Calculated properties

Task: estimate the r²SCAN result for the potassium nickel arsenide K2NiAs2 (Cmcm, no. 63).
Answer: maximum magnetic moment on an individual atom 0.14 Bohr magnetons, μ0M 0.04 T, absolute value of the spin polarization at EF 49 % and energy by which FM order is favored over the best competing order 7.1 meV per magnetic atom

Q: What does r²SCAN+U give for Li2Mn(O2)3 (R-3)?
A: The volume is 10 Å^3/atom.

Q: What does r²SCAN give for Mg2Ti3N5 (I41/a)?
A: The volume is 10 Å^3/atom.

Task: estimate the r²SCAN result for the platinum indium arsenide Pt8In2As (P4/mmm, no. 123).
Answer: formation energy -0.4 eV per atom

Task: estimate the r²SCAN+rVV10 result for the iridium arsenide IrAs (F-43m, no. 216).
Answer: theoretical band gap 0.0 eV

Q: What does r²SCAN give for MgBe2Se3 (Cc)?
A: The magnetization M is 0.0 μB/atom.

Task: estimate the r²SCAN+rVV10 result for ThSiAs (P4/nmm, no. 129).
Answer: volume 23 Å^3/atom

Task: estimate the r²SCAN result for LiYBr2 (P63/mmc).
Answer: formation energy -1.4 eV per atom

Task: estimate the r²SCAN+D4 result for the silver sulfide Ag2S (C2/c, no. 15).
Answer: D_calc 7.22 g cm⁻³ and density of states at the Fermi energy 0.024 per eV per atom
In the lab, Ag2S (acanthite, P21/c) shows a density of 7.2 g/cm³ (printed as specific gravity).

Task: estimate the r²SCAN result for the rhenium boride Re3B (Cmcm, no. 63).
Answer: D_calc 19.20 g cm⁻³, energy above the convex hull of competing phases -25 meV/atom, energy of cohesion 7.43 eV per atom and density of states at the Fermi energy 0.54 per eV per atom
Experiment gives Re3B (Cmcm) a density of 19.36 g/cm³ (orthorhombic, theoretical density).

Task: estimate the HSE result for the cesium calcium iron telluride CsCaFeTe3 (Cmcm, no. 63).
Answer: theoretical band gap 1.7 eV

Task: estimate the HSE result for the rubidium copper gold selenide Rb2CuAuSe2 (P2/m, no. 10).
Answer: theoretical direct gap Eg^dir 2.36 eV

Q: What does r²SCAN give for CaS2O6 (P2_1/c, no. 14)?
A: The volume is 16 Å^3/atom.

Q: What does r²SCAN give for the potassium scandium bromide KScBr4 (P2/c, no. 13)?
A: The D_calc is 3.20 g cm⁻³, the energy above the convex hull of competing phases is 35 meV/atom and the energy of cohesion is 3.66 eV per atom.

Task: estimate the r²SCAN result for Li5ON (R-3m, no. 166).
Answer: formation energy -1.1 eV per atom

Q: What does GGA-PBE give for trigonal InNa3Cl6 (P-31c, no. 163)?
A: The formation energy is -1.6 eV per atom.